| Compound | Symmetry | Case | Theory | Result |
|---|---|---|---|---|
| C$_{10}$H$_{6}$Cl$_{2}$N$_{2}$S$_{2}$ | P-1, #2 | under 1 GPa pressure | optB88-vdW | computed minimum vertical band gap 2.318 eV |
| KSbI$_{4}$ | C2/m, #12 | - | LDA | computed minimum vertical band gap 1.519 eV |
| Zr$_{4}$BaO$_{9}$ | Pmmn, #59 | lattice parameters set to BaTi$_{4}$O$_{9}$ values | HSE06 | computed minimum vertical band gap 4.893 eV |
| Sc$_{4}$AsP$_{3}$S$_{8}$Se$_{8}$ | C2, #5 | - | HSE06 | computed minimum vertical band gap 1.777 eV; harmonic average of the effective mass of holes over crystal directions 1.320 m_e |